Computed values

hybrid DFT (HSE06) run on (001)-oriented orthorhombic InCu2 surface [Cmcm], 4.3 Å film (remark: doubtful) finished: density of states within about 0.2 eV of the Fermi level = 0.397 states/eV per atom
SOGGA run on (010)-oriented orthorhombic Zn8Pt2Mn surface [Immm], 10.5 Å film (remark: not the ground state) finished: density of states within about 0.2 eV of the Fermi level = 0.400 states/eV per atom, largest spin moment on one atom = 3.655 μB
DFT (r2SCAN) run on (100)-oriented tetragonal Ni3PtFe3 surface [I4mm], 3.8 Å film finished: density of states within about 0.2 eV of the Fermi level = 0.780 states/eV per atom, spin polarisation near the Fermi level = -58.84 %, largest spin moment on one atom = 3.255 μB
HSEsol run on (10-10)-oriented hexagonal AlAg5 surface [P-62m], 8.6 Å film (remark: doubtful) finished: density of states within about 0.2 eV of the Fermi level = 0.260 states/eV per atom
r2SCAN+rVV10 run on (10-11)-oriented rhombohedral Ir6Nb7 surface [R-3m], 13.4 Å film finished: density of states within about 0.2 eV of the Fermi level = 0.972 states/eV per atom
optPBE-vdW run on RuB [P-6m2] finished: density of states within about 0.2 eV of the Fermi level = 0.295 states/eV per atom, mean Fermi velocity = 6.322 10⁵ m/s
PBEsol+SOC run on La3Fe2B2N3 [I4/mmm], (100) surface, 3.6 Å film finished: density of states within about 0.2 eV of the Fermi level = 0.665 states/eV per atom, largest spin moment on one atom = 2.414 μB, largest orbital moment on one atom, in size = 0.056 μB
DFT (r2SCAN) run on (110)-oriented tetragonal PdCo2Fe3 surface [P4/mmm], 7.7 Å film finished: density of states within about 0.2 eV of the Fermi level = 0.538 states/eV per atom, spin polarisation near the Fermi level = -56.24 %, largest spin moment on one atom = 3.267 μB
rVV10+SOC run on orthorhombic GdTe3 [Cmcm], atomically thin sheet, 2 layers (remark: doubtful) finished: density of states within about 0.2 eV of the Fermi level = 0.445 states/eV per atom
DFT (PBEsol) run on AlWTaTi, thin (110)-oriented layer, about 12 Å thick, with Ag for the outermost Al finished: density of states within about 0.2 eV of the Fermi level = 0.727 states/eV per atom
DFT (r2SCAN) run on Pd4Si, thin (101)-oriented layer, about 9 Å thick, with Au for the outermost Pd finished: density of states within about 0.2 eV of the Fermi level = 0.357 states/eV per atom
HISS run on (100)-oriented tetragonal PdBaSi3 surface [I4mm], 8.7 Å film (remark: doubtful) finished: density of states within about 0.2 eV of the Fermi level = 0.296 states/eV per atom